rev-vdW-DF2 predicts that the band of the bend of OH bonded to Si (mixed with the Si-O stretch of OH bonded to Si; motion of the slab's own bonds; one mode per cell) at the reacting site before the step O-MoCl3(OH)* + H2O → O-MoCl2(OH)2* + HCl (earlier: MoCl5 binds at O-H and loses Cl as HCl, then H2O replaces the grafted group's Cl with OH, releasing HCl) on SiO2(101) (α-cristobalite, 4.9 single silanols/nm²) (1.6 nm² cell) (remark: not checked against measurements) has an integrated IR absorption intensity per cell, polarised along the surface normal of 0.9 km/mol. GGA-PBEsol predicts that the band of the C-C stretch of CH bonded to two C (mixed with the bend of CH bonded to two C; the 2nd highest in wavenumber of 3 such; one mode per cell) at the reacting site after the step N-H* + SiPh(OMe)3 → N-SiPh(OMe)2* + MeOH on β-Si3N4(0001) with 6.0 NH2 and 6.0 NH per nm² (1.5 nm² cell) (remark: not checked against measurements; the product may have lower forms; rough, from few k-points) has an infrared band strength per cell, summed over the two in-plane axes of 0.8 km/mol. rev-vdW-DF2 predicts that the band of the Ge-H stretch of GeH bonded to three Si (one mode per cell) at the reacting site after the step H2O(g) → OH* + H* (at the two atoms of one dimer (bare Si and bare Ge)) on clean Si(001)-2×1 (2.4 nm² cell) (remark: not checked against measurements; the product may have lower forms) has an integrated IR absorption intensity per cell, polarised along the surface normal of 24 km/mol.